Simulation summary

## LiF (100) surface, reaction Li* + NH3(g) → Li(NH3)* at a top Li atom (originally bonded to 5 F), 1.18 nm² surface cell
r2SCAN+rVV10 results
remark: not checked against measurements
reaction energy of the ligand's uptake: -0.39 eV

## bcc Mo(100) slab with one S adsorbate atom per surface supercell, surface unit cell of area 159 Å²
DFT (r2SCAN) results
remark: not checked against measurements; the bare face reconstructs in this cell
fraction of reflected electrons that keep their in-plane wavevector: 0.72
fraction of electrons reflected into another band: 0.41

## c-elemental silicon, Sn$_\text{Si}$-Na$_\text{i}$, charge +1, atom: Na with 9 Si at 2.51 to 2.80 Å and 1 Sn at 2.83 Å, part of the defect
r2SCAN ΔSCF results
remark: such values missed their lab check, which had only other elements; one k-point can split like atoms by about 0.3 eV
core-level Na 1s binding-energy shift (relative to interstitial Na at charge +1): 0.02 eV
initial-state part of the Na 1s shift (relative to interstitial Na at charge +1): 0.01 eV
final-state (screening) part of the Na 1s shift (relative to interstitial Na at charge +1): 0.01 eV

## gas-phase reaction ZrEt4 + HF → ZrEt3F + C2H6
r2SCAN-D4//PBE0-D3(BJ) results
remark: not checked against measurements
reaction enthalpy at 298 K: -251.7 kJ/mol

## amorphous InGaZnO$_{4}$ cooled from the melt at 3 K/ps, Ga atom (bonded to 4 O at 1.80 to 1.88 Å), pristine structure from quench run 2
r2SCAN with semicore states results
remark: such values missed their lab check; a learned potential made the glass
quadrupole coupling C_Q of ⁷¹Ga: -15.6 MHz

## a-Si$_{3}$N$_{4}$ surface bearing 4.3 NH$_{2}$ groups and 4.3 NH groups per nm², reaction N-H* + HfCp(NMe2)3 → N-Hf(C5H5)(NMe2)2* + HNMe2 (HfCp(NMe2)3 = (cyclopentadienyl)tris(dimethylamido)hafnium) at a full inhibitor layer of butanoic acid (bound by nPrCOOH + NH2* → C4H7O2* + NH3; 4.3 per nm²), 1.16 nm² supercell, gas pressure 10 Pa
transition-state theory on ωB97M-V//r2SCAN+rVV10 results
remark: not checked against measurements; from a constrained structure, not a true saddle; its edge-sharing tetrahedra may be unusually reactive; one patch of a glass that a learned potential made; the final products' energy is unknown; the slab has a lower form; with estimated vibrations
log10 of the net rate per site in s⁻¹, ignoring competing reactions (150 °C): -55.7
log10 of the net rate per site in s⁻¹, ignoring competing reactions (250 °C): -45.9
log10 of the net rate per site in s⁻¹, ignoring competing reactions (350 °C): -39.2

## molybdenum at the Σ13 (31$\bar{4}$0)[0001] symmetric tilt boundary of hexagonal close-packed Ru, solute swapped for a Ru atom 2.2 Å from the plane of the boundary, one per 0.83 nm² of boundary area
DFT (r2SCAN) results
remark: this method missed its lab check
segregation energy from a substitutional site in bulk Ru (negative if bound): -0.24 eV

## a single Ni adatom on bare θ-TaN(0001), ending in Ta
rev-vdW-DF2 results
remark: the same calculation in r2SCAN+rVV10 missed its lab check on metal adatoms; the program warned about an electronic state
adsorption energy from the free atom (negative if bound): -5.218 eV

## amorphous oxide with a metal composition of In:Ga:Zn = 3:1:1, In atom (bonded to 5 O; to 6 O without the defect; 3.64 Å from the defect) at an O vacancy holding one H (charge -1; as H on metal; the missing O was bonded to 3 In; nearest metals In at 1.8 Å, In at 2.0 Å, In at 2.5 Å, Zn at 2.6 Å and In at 3.6 Å)
HSE06 on r2SCAN geometries results
remark: such values missed their lab check, which had only other elements; a learned potential made the glass; metals trap two of the electrons, and in HSE06 such forms are almost never as stable as charge +1
quadrupole coupling C_Q of ¹¹⁵In: -376 MHz

## a-Al$_{2}$O$_{3}$ (7.2 OH/nm²), reaction O-H* + MoOCl4 → O-MoOCl3* + HCl at a full inhibitor layer of acetic acid (bound by AcOH + OH* → C2H3O2* + H2O; 5.4 per nm²), 1.11 nm² supercell, gas pressure 10 Pa
transition-state theory on r2SCAN+rVV10 results
remark: not checked against measurements; one patch of a glass that a learned potential made; the reference layer relaxed to a lower form; the slab has a lower form; with estimated vibrations
log10 of the net rate per site in s⁻¹, ignoring competing reactions (250 °C): -19.9
log10 of the net rate per site in s⁻¹, ignoring competing reactions (400 °C): -15.6
log10 of the net rate per site in s⁻¹, ignoring competing reactions (550 °C): -12.8

## O vacancy with 2 N in place of 2 O beside it near the interface of amorphous Al2O3 on bixbyite In2O3(001), at a depth of 0.0 Å from interface 1 in bixbyite In$_{2}$O$_{3}$
hybrid DFT (HSE06) results
remark: one site in one model
net spin moment (charge state +2): 0.00 μB

## free-standing (210) slab of antipolar orthorhombic (Pbca) HfO$_{2}$ with 8 cation layers, indices in the a, b, c = 10.0, 5.2, 5.0 Å setting, adsorbate-free
one-shot HSE06 on r2SCAN+rVV10 orbitals and geometries results
remark: not checked against measurements
surface energy (mean of both faces): 1.65 J/m2
energy relative to the bulk monoclinic (P21/c) phase: 525.3 meV per cation
energy of the crystal that it was cut from relative to the bulk monoclinic (P21/c) phase: 56.9 meV per cation

## CH$_{3}$C-covered W(110), surface cell area 1.14 nm²
r2SCAN+rVV10//rev-vdW-DF2 results
remark: the surface itself rearranges; at best metastable in rev-vdW-DF2; a forced packing, past saturation
mean formation energy per adsorbate (12.3 per nm², against CH4(g) and H2(g)): 2.15 eV

## BuPO3H2 adsorbed on amorphous SiO2 with 4.1 OH per nm², molecular adsorption, coverage 0.69 nm⁻²
HSE06-D3//r2SCAN+rVV10 results
remark: the same calculation in r2SCAN+rVV10 missed its lab check; one small patch, and a learned potential made the glass; the surface is metastable, as it has a lower form
adsorption energy (negative if bound): -1.70 eV

## gas-phase reaction Al(CH3)BrCl → AlBrCl + CH3
a collision-limit estimate on CCSD(T)//PBE0-D3(BJ) with Lindemann falloff results
remark: not checked against measurements
log10 of an upper bound on the rate constant in s⁻¹ (300 °C, in 100 Pa of N2): -13.9

## gas-phase reaction P(OMe)3 → PH(OMe)2 + HCHO
PBE0-D3(BJ) results
remark: not checked against measurements
reaction enthalpy at 298 K: 163.8 kJ/mol
reaction entropy at 298 K and 1 bar: 159 J/(mol K)